According to optPBE-vdW, ScAgGe in P-6m2 (remark: doubtful: it includes the strain energy of another functional's geometry) has a formation energy of -0.4 eV/atom. According to DFT-HSE06, a neutral oxygen vacancy (site 4 of 14) in α-Y2Si2O7 (44 atoms/cell) has a mean outward shift of the defect site's first shell of neighbours of -0.161 Å and a largest shift of a host atom of 0.187 Å. At the DFT-PBEsol level, Mg2ZnO3 in C2/c shows a bulk modulus of 169 GPa. According to DFT (LDA), a (110) film of TiRu2Ni3Al4 (thickness t ≈ 8 Å) has a density of states within about 0.2 eV of the Fermi level of 0.640 states/eV per atom.